KB(OH)4 [I41/a, No. 88] | G0W0 from r²SCAN, before the exciton | theoretical E_g (G0W0, no excitonic correction) 9.10 eV
KAsO3 [Pbcn, No. 60] | G0W0 from r²SCAN, before the exciton | theoretical E_g (G0W0, no excitonic correction) 6.82 eV
MgSO4 [Cmcm] | G0W0 from r²SCAN, before the exciton | theoretical E_g (G0W0, no excitonic correction) 9.69 eV
Na2PtH4 [I4/mmm, No. 139] | G0W0 from r²SCAN, before the exciton | theoretical E_g (G0W0, no excitonic correction) 4.45 eV
SiHCl3 [P63, No. 173] | G0W0 from r²SCAN, before the exciton | theoretical E_g (G0W0, no excitonic correction) 9.73 eV
Sc2(SO3)3 [P63/m] | G0W0 from r²SCAN, before the exciton | theoretical E_g (G0W0, no excitonic correction) 6.77 eV
Ca2SnCl6 [R-3, No. 148] | G0W0 from r²SCAN, before the exciton | theoretical E_g (G0W0, no excitonic correction) 5.93 eV
RbYO2 [R-3m] | G0W0 from r²SCAN, before the exciton | theoretical E_g (G0W0, no excitonic correction) 6.00 eV
LiMg2AlF8 [Cmm2] | G0W0 from r²SCAN, before the exciton | theoretical E_g (G0W0, no excitonic correction) 12.75 eV
Na2TiO3 [C2/c, No. 15] | G0W0 from r²SCAN, before the exciton | theoretical E_g (G0W0, no excitonic correction) 6.42 eV
Cs2ThCl6 [P-3m1, No. 164] | G0W0 from r²SCAN, before the exciton | theoretical E_g (G0W0, no excitonic correction) 7.91 eV
Rb2SnCl6 [Fm-3m, No. 225] | G0W0 from r²SCAN, before the exciton | theoretical E_g (G0W0, no excitonic correction) 5.35 eV
(NH4)2S4 [C2, No. 5] | G0W0 from r²SCAN, before the exciton | theoretical E_g (G0W0, no excitonic correction) 4.26 eV
NaLuO2 [R-3m, No. 166] | G0W0 from r²SCAN, before the exciton | theoretical E_g (G0W0, no excitonic correction) 6.45 eV
Cs3Ca3H2Cl7 [P4/mmm, No. 123] | G0W0 from r²SCAN, before the exciton | theoretical E_g (G0W0, no excitonic correction) 7.21 eV
MgPH2Br [Pmm2, No. 25] | G0W0 from r²SCAN, before the exciton | theoretical E_g (G0W0, no excitonic correction) 5.53 eV
Ca2PN3 [Cmce, No. 64] | G0W0 from r²SCAN, before the exciton | theoretical E_g (G0W0, no excitonic correction) 4.59 eV
BaSiB2O6 [P1] | G0W0 from r²SCAN, before the exciton | theoretical E_g (G0W0, no excitonic correction) 8.94 eV
CaInBr3 [Cmcm, No. 63] | G0W0 from r²SCAN, before the exciton | theoretical E_g (G0W0, no excitonic correction) 4.93 eV
SrBeSi2N4 [P-62c] | G0W0 from r²SCAN, before the exciton | theoretical E_g (G0W0, no excitonic correction) 4.73 eV
KVMoO6 [Pnma, No. 62] | G0W0 from r²SCAN, before the exciton | theoretical E_g (G0W0, no excitonic correction) 4.67 eV
Rb2SnO3 [Cmcm, No. 63] | G0W0 from r²SCAN, before the exciton | theoretical E_g (G0W0, no excitonic correction) 4.89 eV
Cs2HfO3 [Cmcm, No. 63] | G0W0 from r²SCAN, before the exciton | theoretical E_g (G0W0, no excitonic correction) 6.25 eV
K2SnGeF6 [Pm, No. 6] | G0W0 from r²SCAN, before the exciton | theoretical E_g (G0W0, no excitonic correction) 6.75 eV
CsBrCl2 [Pnma, No. 62] | G0W0 from r²SCAN, before the exciton | theoretical E_g (G0W0, no excitonic correction) 5.46 eV
Na3TaS4 [P-421c, No. 114] | G0W0 from r²SCAN, before the exciton | theoretical E_g (G0W0, no excitonic correction) 3.88 eV
Ca7NbSi2N9 [P21/m, No. 11] | G0W0 from r²SCAN, before the exciton | theoretical E_g (G0W0, no excitonic correction) 3.66 eV
RbNaO [P4/nmm, No. 129] | G0W0 from r²SCAN, before the exciton | theoretical E_g (G0W0, no excitonic correction) 4.70 eV
KLi2BO3 [Pnma, No. 62] | G0W0 from r²SCAN, before the exciton | theoretical E_g (G0W0, no excitonic correction) 7.68 eV
Li2BaSnS4 [I-42m, No. 121] | G0W0 from r²SCAN, before the exciton | theoretical E_g (G0W0, no excitonic correction) 4.33 eV
Ca2VO4Cl [Pbcm, No. 57] | G0W0 from r²SCAN, before the exciton | theoretical E_g (G0W0, no excitonic correction) 6.32 eV
KNdSiS4 [P21, No. 4] | G0W0 from r²SCAN, before the exciton (remark: 4f levels left out) | theoretical E_g (G0W0, no excitonic correction) 4.50 eV